hexagonal lanthanum oxide [P-3m1], Sn incorporated on the La sublattice, charge 0, spin 1/2, about C3v symmetry, nucleus: La with 7 O at 2.35 to 2.78 Å, 6.43 Å from the atom with the most spin; DFT-HSE06 (remark: this charge is never the stable one; the isotropic part lacks core polarization); smallest-magnitude principal value of the ¹³⁹La hyperfine tensor: 8.01 MHz; intermediate-magnitude principal value of the ¹³⁹La hyperfine tensor: 8.01 MHz; principal ¹³⁹La hyperfine coupling of largest magnitude: 8.78 MHz